Simulation summary

When Mg5(CO3)4(OH)2·4H2O (P21/c) is calculated with r²SCAN+rVV10, the average Bader charge of Mg is 1.78 e, the average Bader charge of H is 0.62 e, the average Bader charge of C is 2.40 e and the average Bader charge of O is -1.37 e.
When CeB2O4Br (#2) is calculated with r²SCAN+U, the average Bader charge of Ce is 2.23 e, the average Bader charge of B is 2.43 e, the average Bader charge of O is -1.60 e and the average Bader charge of Br is -0.70 e.
We ran r²SCAN+rVV10 on Bi2TeSeBr2 (#156) and found that its average Bader charge of Bi is 1.11 e, its average Bader charge of Te is -0.41 e, its average Bader charge of Se is -0.65 e and its average Bader charge of Br is -0.58 e.
When BaMgPd (P4/nmm) is calculated with r2SCAN, the average Bader charge of Ba is 1.05 e, the average Bader charge of Mg is 1.38 e and the average Bader charge of Pd is -2.44 e.